With HSE06, we obtain for CsTiSe2 (space group C2/c) (-3% biaxial strain in the (100) plane, other dimensions held) a maximum site-projected spin moment of 0.899 Bohr magnetons, an E_strained − E_unstrained of 10.35 meV atom⁻¹ and an average of the two in-plane principal stresses (tension taken as positive) of -1.479 GPa.

With vdW-DF-C09, we obtain for BiMnO3 (space group R3) (remark: not the ground state) a maximum site-projected spin moment of 4.052 Bohr magnetons. When BiMnO3 (monoclinic perovskite, C2) is measured, the ordered moment is 3.2 μB (for Mn, 20 K, neutron powder diffraction).

With HSE06, we obtain for InFe5S8 (space group C2/m) (remark: doubtful) a maximum site-projected spin moment of 1.210 Bohr magnetons.

Calculations on CuCoRhF6 (space group P312) (spins up-up-down) with HSE06 yield a maximum site-projected spin moment of 2.771 Bohr magnetons.

With LDA, we obtain for Er2CF2 (space group P-3m1) a maximum site-projected spin moment of 2.692 Bohr magnetons.

With PBEsol+SOC, we obtain for CsIrF6 (space group R-3m) (+1.5% uniaxial strain along [0001]) a maximum site-projected spin moment of 0.692 Bohr magnetons and a largest magnitude of the atomic orbital moment μ_L of 0.268 Bohr magnetons.

Calculations on Hf2TiVO8 (space group Pmm2) with LDA+U yield a maximum site-projected spin moment of 1.003 Bohr magnetons.

Calculations on MnCr2SiSe6 (space group R3) (+1% biaxial strain in the (0001) plane) with r²SCAN yield a maximum site-projected spin moment of 4.417 Bohr magnetons, an E_strained − E_unstrained of 1.837 meV atom⁻¹ and an average of the two in-plane principal stresses (tension taken as positive) of 1.404 GPa.

With rMS-RPBEl, we obtain for Ca2VO4 (space group Pbam) (spins alternating (010) planes) a maximum site-projected spin moment of 1.010 Bohr magnetons.

Calculations on InMgTiCl6 (space group P312) (on the lattice of InCdTiCl6) with optB86b-vdW yield a maximum site-projected spin moment of 0.870 Bohr magnetons.

Calculations on CrSn2TaO8 (space group Immm) with r²SCAN yield a maximum site-projected spin moment of 2.559 Bohr magnetons.

With HSE06, we obtain for PbRhF6 (space group R-3m) (on the lattice of BaRhF6) a maximum site-projected spin moment of 0.755 Bohr magnetons.

Calculations on rhodochrosite (MnCO3) (+2% uniaxial strain along [0001]) with GGA-PBEsol yield a maximum site-projected spin moment of 4.454 Bohr magnetons, an E_strained − E_unstrained of 1.103 meV atom⁻¹ and a uniaxial stress (tension positive) of 1.788 GPa. In the lab, unstrained MnCO3 (calcite, R-3c) shows an ordered moment of 5 μB (for Mn).

Calculations on BiCrBr6 (space group C2) with MGGAC yield a maximum site-projected spin moment of 3.005 Bohr magnetons.

With vdW-DF-cx, we obtain for CsK2RhO2 (space group I4/mmm) (+1% biaxial strain in the (001) plane) a maximum site-projected spin moment of 1.268 Bohr magnetons.

With PBEsol+SOC, we obtain for EuHCl (space group P4/nmm) (+1% uniaxial strain along [110]) a maximum site-projected spin moment of 6.601 Bohr magnetons and a largest magnitude of the atomic orbital moment μ_L of 0.126 Bohr magnetons.